DFT results

PBEsol on HSE06 geometries run on wurtzite ZnO [P63mc], Ag on Zn's site next to Ga on Zn's site, charge +1, spin 1/2, about C1 symmetry, nucleus: Zn with 4 O at 1.96 to 1.99 Å, 3.07 Å from the atom with the most spin finished: quadrupole coupling eQVzz/h of ⁶⁷Zn = -6.43 MHz, net spin on the atom (in its Voronoi cell) = 0.010 electrons